{"formula": "Al₄GeHfO₁₀", "sg": "Amm2", "xc": "r2SCAN+D3(BJ)", "direction-averaged optical dielectric constant": 3.282, "orientationally averaged refractive index in the long-wavelength limit": 1.812}
{"formula": "BaCa₂Sb₂", "sg": "P-3m1", "xc": "EV93", "direction-averaged optical dielectric constant": 7.373, "orientationally averaged refractive index in the long-wavelength limit": 2.715}
{"formula": "RbKSrCaSb₂", "sg": "Pmm2", "xc": "r2SCAN+D3(BJ)", "direction-averaged optical dielectric constant": 5.435, "orientationally averaged refractive index in the long-wavelength limit": 2.331}
{"formula": "MgHgTe₂", "sg": "I-42d", "case": "at 2 GPa", "xc": "EV93", "direction-averaged optical dielectric constant": 7.592, "orientationally averaged refractive index in the long-wavelength limit": 2.755}